## ZrPd6Pt2 [Immm]
EAM (force field) results
bulk modulus: 199 GPa

## Cu4ScLuO8 [I-4, no. 82]
MACE-MPA-0 (machine-learned potential) results
bulk modulus: 169 GPa

## SrMg2Pd [R3m]
DFT (PBEsol) results
bulk modulus: 35 GPa

## SrAs2Sc2O7 [R32, no. 155]
DFT (PBEsol) results
bulk modulus: 49 GPa

## Rh6Os3Nb2Ta [C2/m, no. 12]
PET-OMAD-S (machine-learned potential) results
bulk modulus: 276 GPa

## Sr4Cu2N [I4/mmm]
DFT (PBEsol) results
bulk modulus: 34 GPa

## Ti4Nb3ZrGe4 [Amm2, no. 38]
PET-OMat-S (machine-learned potential) results
bulk modulus: 140 GPa

## GaMoTi2 [P4/mmm, no. 123]
r2SCAN meta-GGA results
bulk modulus: 151 GPa